Simulation summary

With PBEsol, we obtain for C diffusion along the Σ17 (410)[001] symmetric tilt grain boundary in fcc Ag (remark: the same calculation in r2SCAN missed its lab check) a C_i migration barrier, [001] direction of 0.37 eV and a C_i migration barrier, [1$\bar{4}$0] direction of 1.04 eV. Calculations on interphase-boundary diffusion of C along coincidence-matched Cu(111)/O-terminated α-quartz SiO$_{2}$(0001) (coincidence-site match of 4:1 surface cells, θ = 0°, SiO$_{2}$ strain 2.8%, 2.8%) with PBEsol (remark: the same calculation in r2SCAN missed its lab check; an idealized interface) yield a C_i migration barrier, [$\bar{1}$01] direction of 0.41 eV and a C_i migration barrier, [1$\bar{2}$1] direction of 0.41 eV.